orthorhombic CuSrO$_{2}$, under uniaxial strain of -3.6% in the [001] direction, other dimensions fixed | r2SCAN | mean distance to the closest neighbouring atom 2.041 Å | distance from copper to the closest atom in its first coordination shell 1.898 Å | distance from copper to the furthest atom in its first coordination sphere 1.907 Å
CrIr3 in Pm-3m, +1.5% shear strain between [110] and [001] | PBEsol | mean distance to the closest neighbouring atom 2.656 Å | distance from chromium to the closest atom in its first coordination shell 2.656 Å | distance from chromium to the furthest atom in its first coordination sphere 2.684 Å